compound & space group & theory & work function [eV] \\
\hline
Hg4In5Te(1 1 3) slab & C2/m, #12 & r2SCAN+rVV10 & 4.05 \\